{"compound": "trigonal Mn2Os(CN)6 (manganese hexacyanoosmate(II))", "space_group": "P-31m", "method": "r²SCAN", "N 2p PDOS per atom integrated over occupied states": 3.9, "VBM-referenced center of mass of the occupied N 2p partial DOS [eV]": -4.43}
{"compound": "Mn2S3", "space_group": "R-3", "method": "r²SCAN", "Mn 3d PDOS per atom integrated over occupied states": 5.3, "occupied Mn 3d band centre relative to E_F [eV]": -3.62, "S 3p PDOS per atom integrated over occupied states": 4.8, "occupied S 3p band centre relative to E_F [eV]": -3.68}
{"compound": "tetragonal NiMoZr2", "space_group": "P4/mmm", "method": "r²SCAN", "Zr 4d PDOS per atom integrated over occupied states": 3.1, "occupied Zr 4d band centre relative to E_F [eV]": -2.04, "Mo 4d PDOS per atom integrated over occupied states": 5.4, "occupied Mo 4d band centre relative to E_F [eV]": -1.60, "Ni 3d PDOS per atom integrated over occupied states": 8.8, "occupied Ni 3d band centre relative to E_F [eV]": -2.11}
{"compound": "V3Ga2C", "space_group": "P4132", "method": "r²SCAN", "C 2p PDOS per atom integrated over occupied states": 3.3, "occupied C 2p band centre relative to E_F [eV]": -4.25}
{"compound": "rhombohedral SnCs2Te3O12", "space_group": "R-3m", "method": "r²SCAN", "Te 5s PDOS per atom integrated over occupied states": 0.7, "VBM-referenced center of mass of the occupied Te 5s partial DOS [eV]": -9.84, "Te 5p PDOS per atom integrated over occupied states": 1.3, "VBM-referenced center of mass of the occupied Te 5p partial DOS [eV]": -5.67, "O 2p PDOS per atom integrated over occupied states": 5.1, "VBM-referenced center of mass of the occupied O 2p partial DOS [eV]": -2.27}
{"compound": "monoclinic Sn5Fe2Hf4", "space_group": "P2/m", "method": "r²SCAN", "Sn 5p PDOS per atom integrated over occupied states": 2.7, "occupied Sn 5p band centre relative to E_F [eV]": -3.68}
{"compound": "monoclinic TiRbSbO4", "space_group": "P2_1/m", "method": "r²SCAN", "Rb 4p PDOS per atom integrated over occupied states": 6.0, "VBM-referenced center of mass of the occupied Rb 4p partial DOS [eV]": -9.51, "Ti 3d PDOS per atom integrated over occupied states": 2.1, "VBM-referenced center of mass of the occupied Ti 3d partial DOS [eV]": -2.98, "Sb 5s PDOS per atom integrated over occupied states": 1.4, "VBM-referenced center of mass of the occupied Sb 5s partial DOS [eV]": -5.77}
{"compound": "Cs2PbZnO4", "space_group": "I-4", "method": "r²SCAN", "Cs 5p PDOS per atom integrated over occupied states": 5.9, "VBM-referenced center of mass of the occupied Cs 5p partial DOS [eV]": -7.31, "Pb 6s PDOS per atom integrated over occupied states": 1.0, "VBM-referenced center of mass of the occupied Pb 6s partial DOS [eV]": -6.81, "Pb 6p PDOS per atom integrated over occupied states": 1.0, "VBM-referenced center of mass of the occupied Pb 6p partial DOS [eV]": -2.81}
{"compound": "tetragonal CoAgKBr4", "space_group": "I-4", "method": "r2SCAN+U+rVV10", "Br 4p PDOS per atom integrated over occupied states": 5.6, "VBM-referenced center of mass of the occupied Br 4p partial DOS [eV]": -2.13}
{"compound": "hexagonal Ni3Mn2La", "space_group": "P6/mmm", "method": "r²SCAN", "La 5d PDOS per atom integrated over occupied states": 2.5, "occupied La 5d band centre relative to E_F [eV]": -2.67, "La 4f PDOS per atom integrated over occupied states": 0.2, "occupied La 4f band centre relative to E_F [eV]": -1.80, "Mn 3d PDOS per atom integrated over occupied states": 5.6, "occupied Mn 3d band centre relative to E_F [eV]": -2.78}
{"compound": "cubic Rb3HTe", "space_group": "Pm-3m", "method": "r2SCAN+rVV10", "Rb 4p PDOS per atom integrated over occupied states": 6.0, "VBM-referenced center of mass of the occupied Rb 4p partial DOS [eV]": -11.10, "H 1s PDOS per atom integrated over occupied states": 1.7, "VBM-referenced center of mass of the occupied H 1s partial DOS [eV]": -1.17, "Te 5s PDOS per atom integrated over occupied states": 1.8, "VBM-referenced center of mass of the occupied Te 5s partial DOS [eV]": -8.82}
{"compound": "BiCu3O2(SeO3)2Cl", "space_group": "Pmmn", "method": "r2SCAN+U+rVV10", "Se 4p PDOS per atom integrated over occupied states": 2.1, "VBM-referenced center of mass of the occupied Se 4p partial DOS [eV]": -5.52, "Cl 3p PDOS per atom integrated over occupied states": 5.8, "VBM-referenced center of mass of the occupied Cl 3p partial DOS [eV]": -0.68, "O 2p PDOS per atom integrated over occupied states": 4.9, "VBM-referenced center of mass of the occupied O 2p partial DOS [eV]": -3.57}